r2SCAN+rVV10 gives the tetragonal BiNd2O2(105) surface in I4/mmm, #139 a vacuum work function of 3.53 eV.
r2SCAN+U gives rhombohedral MnNi3Mg3O8 in R-3m, #166 a total magnetic moment per atom of 0.20 μB per atom.
at 0 K, r2SCAN predicts that rhombohedral Al8Bi3La5O24 in R3, #146 has a maximum clamped Pockels coefficient r^S of 10.70 pm/V, a clamped n³r along the optimal direction of 115.1 pm/V and a largest clamped electro-optic figure of merit n³r/ε with ε along the field of 2.52 pm/V.
r²SCAN gives the (210) surface of NaB12 in Fm-3m a specific surface energy of 1.78 J/m^2.
r²SCAN gives BaGeO3 in P212121 a ΔHf of -2.49 eV per atom.
r²SCAN gives orthorhombic AuMg5Ca in Cmcm, #63 a modulus of rigidity (G) of 19 GPa and an elastic modulus of 50 GPa.
r2SCAN+rVV10 gives rhombohedral InGeI3 in R3c, #161 a ΔHf of -0.33 eV per atom.
Meep, on PBEsol predicts that orthorhombic Zn3Pt3TiHf2 in Cmcm, #63 (gap: HSE06) has a two-pitch best-focus delta of the mask of 7.6 nm and an image contrast of the mask's dense lines of 93.9 %.
r2SCAN, at 300 K with vibrations predicts that orthorhombic tricopper silicide (Cu3Si) in Pmmn, #59 has an equilibrium volume at 300 K (r2SCAN + phonons) of 11.84 Å3/atom.
r2SCAN with the coupling to phonons predicts that monoclinic yttrium monocarbide (YC) in C2/m, #12 has a γ (r2SCAN) of 2.85 mJ/(mol K²).
r2SCAN+rVV10 predicts that orthorhombic BPSe4 in I222, #23 has a ΔHf of -0.10 eV per atom.
HSE gives orthorhombic ZnAgKTe2 in Pnma, #62 a calculated Eg (direct) of 1.42 eV.
HSEsol gives monoclinic Zn2Mg5LiRbTe8 in Cm, #8 a low-frequency dielectric constant of 6.5.
r²SCAN gives tetragonal V6BiLuLa4O24 in I-4m2, #119 a calculated density of 5.12 g/cm^3, a signed distance to the hull of all other phases (positive above) of 14 meV per atom and a cohesive energy Ec of 6.36 eV per atom.
r²SCAN gives orthorhombic Ge4O7F in Imm2, #44 an atomic volume of 10.0 Å3/atom.
r²SCAN predicts that cubic Ir6Sr4O19 in I23, #197 has a compression modulus of 112 GPa.
r2SCAN+U predicts that rhombohedral Al2MnGeO6 in R3, #146 (temperature: 300) has a relative weight of four-phonon processes in the scattering of heat-conducting phonons at 300 K (r2SCAN+U Boltzmann transport) of 3.2 % and a r2SCAN+U BTE phonon MFP at 50% thermal conductivity accumulation at 300 K of 75.2 nm.
r²SCAN predicts that Hf3Mo in Fm-3m has a calculated density of 13.06 g/cm^3, a cohesive energy Ec of 6.03 eV per atom and an electronic density of states at the Fermi level N(EF) of 1.433 per eV per atom.
r²SCAN gives cubic AlW3 in Fm-3m, #225 an rms Fermi velocity of 4.96 10⁵ m/s.
r²SCAN predicts that orthorhombic germanium oxide (GeO2) in Pbcn, #60 has a ΔHf of -1.79 eV per atom. As measured, GeO2 (phase not stated) has a formation enthalpy of -551 kJ/mol (298 K).
r²SCAN gives RaNd2BeO5 in I4/mcm a ΔHf of -3.24 eV per atom.
r2SCAN+U predicts that Cs12Cu5V6O24 in P-1 (remark: the magnetic order is undecided) has a maximum on-site magnetic moment of 0.70 Bohr magnetons, a Js of 0.01 T and a ferromagnetic stabilization energy relative to the lowest competing magnetic order of 0.0 meV per magnetic atom.
GGA-PBEsol predicts that HfTa3V6Si2 in P3m1 has a total magnetic moment per atom of 0.00 μB per atom.
r2SCAN+U predicts that trigonal LiCrTe2O6 in P3, #143 has a compression modulus of 54 GPa.